Computed values

LiMnBi [P4/nmm] was studied in DFT-r2SCAN, where its heat of formation equals -0.35 eV atom⁻¹.

ZnB4Sb3 [P1] was studied in r²SCAN+rVV10, where its heat of formation equals 0.05 eV atom⁻¹.